Calculated properties

| Compound | Symmetry | Case | Theory | Remark | Result |
|---|---|---|---|---|---|
| Ta2W3Nb2 | R-3m | - | PBEsol | - | N(E) within ~0.2 eV of E$_{F}$ 0.820 states/eV per atom; Hill-averaged shear modulus G$_{H}$ 69.24 GPa; E$_{Hill}$ 189.9 GPa; C11 336.7 GPa; C12 195.3 GPa; C13 208.9 GPa |
| TiAgCuSn | F-43m | - | vdW-DF2 | - | N(E) within ~0.2 eV of E$_{F}$ 1.138 states/eV per atom; mean carrier speed at the Fermi energy 2.159 10⁵ m/s; C11 58.48 GPa; C12 77.12 GPa; C44 15.43 GPa |
| Al$_{2}$GaY | P4/mmm | - | PBEsol | - | N(E) within ~0.2 eV of E$_{F}$ 0.387 states/eV per atom; Hill-averaged shear modulus G$_{H}$ 56.45 GPa; E$_{Hill}$ 136.4 GPa; C11 159.7 GPa; C12 47.44 GPa; C13 38.37 GPa |
| Ga$_{2}$InGe | R$\bar{3}$m | - | r2SCAN+SOC | - | N(E) within ~0.2 eV of E$_{F}$ 0.415 states/eV per atom; mean carrier speed at the Fermi energy 11.31 10⁵ m/s |
| Zn$_{3}$Pt$_{2}$Sc | P6/mmm | - | vdW-DF-C09 | - | N(E) within ~0.2 eV of E$_{F}$ 0.535 states/eV per atom |
| Nb$_{3}$ZrC$_{4}$ | I4/mmm | - | GAM | - | N(E) within ~0.2 eV of E$_{F}$ 0.341 states/eV per atom |
| GaIr$_{2}$Ta | P4/mmm | - | WC | - | N(E) within ~0.2 eV of E$_{F}$ 0.390 states/eV per atom; mean carrier speed at the Fermi energy 7.531 10⁵ m/s |
| Al$_{4}$Ga$_{2}$Ba | Cmmm | - | r2SCAN+SOC | - | N(E) within ~0.2 eV of E$_{F}$ 0.279 states/eV per atom |
| HfW3C2As2 | P3m1 | - | vdW-DF3-opt1 | - | N(E) within ~0.2 eV of E$_{F}$ 0.478 states/eV per atom |
| Sr$_{4}$As | Pm$\bar{3}$m | - | HISS+SOC | doubtful: the average over energy may be far from the value at the Fermi level itself, and can even change the other way | N(E) within ~0.2 eV of E$_{F}$ 1.097 states/eV per atom |
| Sn$_{4}$Ga$_{2}$Pt$_{2}$SrBa | Amm2 | - | rMS-RPBEl | - | N(E) within ~0.2 eV of E$_{F}$ 0.323 states/eV per atom |
| V3S5Se | P3m1 | - | PBEsol | - | N(E) within ~0.2 eV of E$_{F}$ 0.584 states/eV per atom; spin polarization ratio near the Fermi energy -32.37 %; maximum atom-resolved spin moment 0.818 μ_B |
| Pd$_{2}$P | Fm$\bar{3}$m | - | r²SCAN | - | N(E) within ~0.2 eV of E$_{F}$ 0.638 states/eV per atom; mean carrier speed at the Fermi energy 6.165 10⁵ m/s; free-carrier plasma energy averaged over all directions 6.779 eV; directionally averaged resistivity–mean free path product 7.221 10⁻¹⁶ Ω m² |
| WTi3N4 | Pmm2 | - | MS2 | - | N(E) within ~0.2 eV of E$_{F}$ 0.277 states/eV per atom; spin polarization ratio near the Fermi energy -58.40 %; maximum atom-resolved spin moment 0.608 μ_B |
| Cu$_{2}$LaMg | Fm$\bar{3}$m | +1.2% biaxial strain in the (111) plane | r²SCAN | - | N(E) within ~0.2 eV of E$_{F}$ 0.737 states/eV per atom; mean carrier speed at the Fermi energy 4.283 10⁵ m/s; half-trace of the in-plane stress tensor (compression negative) 0.306 GPa |
| Sc4AlC2Sb | P-6m2 | - | r2SCAN-L | - | N(E) within ~0.2 eV of E$_{F}$ 0.351 states/eV per atom |
| Pt$_{3}$Ba | R$\bar{3}$m | -4.5% uniaxial strain along [11-20], other dimensions held | HSE06 | - | N(E) within ~0.2 eV of E$_{F}$ 0.351 states/eV per atom; mean carrier speed at the Fermi energy 7.338 10⁵ m/s; E$_{strain}$ 47.94 meV/atom; σ$_{uniaxial}$ (tensile > 0) -13.92 GPa |
| NbHfCo$_{4}$Si$_{4}$ | Cmmm | +1.6% uniaxial strain along [100] | r²SCAN | - | N(E) within ~0.2 eV of E$_{F}$ 0.434 states/eV per atom; E$_{strain}$ 3.481 meV/atom; σ$_{uniaxial}$ (tensile > 0) 5.263 GPa |
| CoMnP$_{4}$ | P2/m | on the lattice of MnRuP4 | HSE06 | - | N(E) within ~0.2 eV of E$_{F}$ 0.086 states/eV per atom; spin polarization ratio near the Fermi energy -48.60 %; maximum atom-resolved spin moment 0.986 μ_B |
| WZrGe | P$\bar{6}$2m | - | revTPSS | - | N(E) within ~0.2 eV of E$_{F}$ 1.062 states/eV per atom |
| Mg2PtAg | Pmmm | - | LDA (VWN) | - | N(E) within ~0.2 eV of E$_{F}$ 0.288 states/eV per atom; mean carrier speed at the Fermi energy 9.465 10⁵ m/s |
| Ni$_{4}$HfMg | F$\bar{4}$3m | - | PBEsol | - | N(E) within ~0.2 eV of E$_{F}$ 0.694 states/eV per atom; Hill-averaged shear modulus G$_{H}$ 81.55 GPa; E$_{Hill}$ 211.6 GPa; C11 256.3 GPa; C12 133.2 GPa; C44 98.44 GPa |
| InPdRuCd | F$\bar{4}$3m | - | WC | - | N(E) within ~0.2 eV of E$_{F}$ 0.464 states/eV per atom; mean carrier speed at the Fermi energy 4.813 10⁵ m/s |
| TiZr$_{2}$HfN$_{2}$ | Amm2 | - | LAK | - | N(E) within ~0.2 eV of E$_{F}$ 0.441 states/eV per atom |